DFT results

Within DFT (PBE), Co1 H3 Li1 (Pm-3m) is found to have a calculated density of 3.48 g/cm^3, an E_hull (compound itself excluded from the hull) of -28 meV atom⁻¹, an atomization energy per atom of 2.88 eV atom⁻¹ and a density of states at the Fermi energy of 0.23 per eV per atom.
Within DFT (r2SCAN), ordered Mg0.4Zn0.6Se (R3m) is found to have an atomic volume of 24 Å³/atom.
B1 Mo1 Te3 (P-3m1) was studied in r2SCAN+D4, where its atomic volume equals 24 Å³/atom.
B1 H4 Rb1 (Pnma) was studied in DFT (r2SCAN), where its calculated density equals 2.01 g/cm^3 and its atomization energy per atom equals 3.17 eV atom⁻¹. As measured, B1 H4 Rb1 (cubic, Fm-3m) has a density of 1.92 g/cm³.
B1 Bi1 F6 (P1) was studied in DFT (r2SCAN), where its magnetic moment per atom equals 0.0 μB/atom.
Within a learned potential, harmonic, on a structure that the potential relaxed and DFT didn't, Pt2 Sc1 Sn1 (Fm-3m) is found to have a lowest zone-center optical phonon frequency (MLIP, imaginary shown as negative) of 38 1/cm, a MLIP highest zone-center phonon frequency without the non-analytical correction of 230 1/cm, a minimum phonon frequency over cell-doubling q-points with a machine-learned interatomic potential (negative values denote imaginary frequencies) of -22 1/cm, a frequency of the most unstable phonon mode with a machine-learned interatomic potential (negative, or 0 if all modes are stable) of -41 1/cm and a maximum phonon frequency (machine-learning potential) of 252 1/cm.
Na2 Ni1 O2 (Immm) was studied in r2SCAN+rVV10, where its calculated density equals 3.79 g/cm^3, its E_hull (compound itself excluded from the hull) equals 8 meV atom⁻¹ and its atomization energy per atom equals 3.98 eV atom⁻¹.
Ni1 P1 Sc1 (Pnma) was studied in r2SCAN+rVV10, where its calculated density equals 5.43 g/cm^3, its E_hull (compound itself excluded from the hull) equals -75 meV atom⁻¹, its atomization energy per atom equals 5.52 eV atom⁻¹ and its density of states at the Fermi energy equals 0.05 per eV per atom.
Within DFT (r2SCAN), Li1 P1 (P21/c) is found to have a magnetic moment per atom of 0.0 μB/atom.
Within DFT (r2SCAN), Ca1 N2 Sn1 (R-3m) is found to have an atomic volume of 13 Å³/atom.
Within DFT (r2SCAN), Li3Co2Ge2 (R-3m) is found to have a theoretical bandgap energy of 0.0 eV.
Within DFT (r2SCAN), TlAsSe2 (R-3m) is found to have a high-frequency dielectric constant of 23.87.